Calculated properties

- Mo5Ag2 (Fmmm), -1.5% biaxial strain in the (001) plane: EAM (force field) ΔE vs. the undeformed cell 8.600 meV atom⁻¹, mean in-plane stress (negative in compression) -5.768 GPa
- wurtzite GaAs, +3.6% uniaxial strain parallel to [0001]: GFN1-xTB (tight binding) ΔE vs. the undeformed cell 9.811 meV atom⁻¹, longitudinal stress in uniaxial tension (+) or compression (−) 3.522 GPa
- GaVC2 (P3m1), under biaxial strain of +2% in the (0001) plane, other dimensions fixed: PBE ΔE vs. the undeformed cell 9.316 meV atom⁻¹, mean in-plane stress (negative in compression) 6.625 GPa
- Ru3PtPdNi (Pmm2), under biaxial strain of +2% in the (001) plane, other dimensions fixed: CHGNet 0.3.0 (machine-learned potential) ΔE vs. the undeformed cell 16.48 meV atom⁻¹, mean in-plane stress (negative in compression) 8.934 GPa
- PdNiGe2 (Pmn21), biaxially strained by +1.2% in the (001) plane: SevenNet-0 (machine-learned potential) ΔE vs. the undeformed cell 1.195 meV atom⁻¹, mean in-plane stress (negative in compression) 1.052 GPa
- Ga5AlN5P (P3m1), biaxially strained by +4.5% in the (0001) plane: PET-OMAD-S (machine-learned potential) ΔE vs. the undeformed cell 46.58 meV atom⁻¹, mean in-plane stress (negative in compression) 12.34 GPa
- MgCrPBr (Pmm2), [010]–[001] shear strain: +1.5%: PET-OMat-S (machine-learned potential) ΔE vs. the undeformed cell 0.240 meV atom⁻¹, shearing stress (τ) 0.198 GPa
- CsCaH3 (Pm-3m), under biaxial strain of +2% in the (111) plane, other dimensions fixed: CHGNet 0.3.0 (machine-learned potential) ΔE vs. the undeformed cell 2.122 meV atom⁻¹, mean in-plane stress (negative in compression) 0.809 GPa
- monoclinic LaTaO4 (P21/c), +0.75% uniaxial strain along [100]: PET-OMat-S (machine-learned potential) ΔE vs. the undeformed cell 0.341 meV atom⁻¹, longitudinal stress in uniaxial tension (+) or compression (−) 0.974 GPa
- InAs, -2% uniaxial strain parallel to [001]: r²SCAN ΔE vs. the undeformed cell 1.749 meV atom⁻¹, longitudinal stress in uniaxial tension (+) or compression (−) -0.961 GPa
- BaSrTi2O6 (Cm), biaxially strained by +3% in the (001) plane: PBEsol ΔE vs. the undeformed cell 11.22 meV atom⁻¹, mean in-plane stress (negative in compression) 4.765 GPa
- Ag2CuSn (P21/m), biaxially strained by +3% in the (001) plane: PBEsol (remark: doubtful) ΔE vs. the undeformed cell 6.684 meV atom⁻¹
- SrI2 (Fm-3m), +3% biaxial strain in the (001) plane: SevenNet-0 (machine-learned potential) ΔE vs. the undeformed cell 10.62 meV atom⁻¹, mean in-plane stress (negative in compression) 1.228 GPa
- rhombohedral AlF3, [1-100]–[11-20] shear strain: +0.75%: optB88-vdW ΔE vs. the undeformed cell 0.144 meV atom⁻¹, shearing stress (τ) 0.578 GPa
- HfZrNbN3 (Imm2), under uniaxial strain of +2% in the [100] direction, other dimensions fixed: PET-MAD-S 1.6 (machine-learned potential) ΔE vs. the undeformed cell 5.215 meV atom⁻¹, longitudinal stress in uniaxial tension (+) or compression (−) 7.128 GPa
- NaSn3 (Pm-3m), -1.2% uniaxial strain along [001]: MACE-MPA-0 (machine-learned potential) ΔE vs. the undeformed cell 0.358 meV atom⁻¹, longitudinal stress in uniaxial tension (+) or compression (−) -0.354 GPa
- alpha-B (R-3m), +1.5% uniaxial strain along [1-100], other dimensions held: r²SCAN ΔE vs. the undeformed cell 2.176 meV atom⁻¹, longitudinal stress in uniaxial tension (+) or compression (−) 6.588 GPa
- BaCa2PbO (P4/mmm), +1% biaxial strain in the (100) plane: PBE ΔE vs. the undeformed cell 1.095 meV atom⁻¹, mean in-plane stress (negative in compression) 0.712 GPa
- Si2CGe (R3m), biaxially strained by +1.6% in the (0001) plane: PBE (remark: doubtful) ΔE vs. the undeformed cell 2.299 meV atom⁻¹, mean in-plane stress (negative in compression) 2.015 GPa
- GeSb2SeTe3, nanosheet, +3% in-plane biaxial strain: PET-MAD-S 1.6 (machine-learned potential) ΔE vs. the undeformed cell 10.52 meV atom⁻¹, avg. in-plane σ2D (tension > 0) 2.539 N/m
- In4Al2B2Sb3As5 (Amm2), [100]–[010] shear strain: +1.12%: LDA ΔE vs. the undeformed cell 0.201 meV atom⁻¹, shearing stress (τ) 0.240 GPa
- SnCuO2, sheet, +4.5% uniaxial strain in its plane, at right angles to a shortest lattice vector: PBEsol ΔE vs. the undeformed cell 8.291 meV atom⁻¹, in-plane uniaxial stress (+ tensile, − compressive) 1.959 N/m
- CdInTeSe (P4/mmm), +4.5% uniaxial strain along [110], other dimensions held: CHGNet 0.3.0 (machine-learned potential) ΔE vs. the undeformed cell 3.745 meV atom⁻¹, longitudinal stress in uniaxial tension (+) or compression (−) 0.875 GPa
- Ta2NbN3 (R32), biaxially strained by +0.8% in the (10-10) plane: r²SCAN ΔE vs. the undeformed cell 3.359 meV atom⁻¹, mean in-plane stress (negative in compression) 6.294 GPa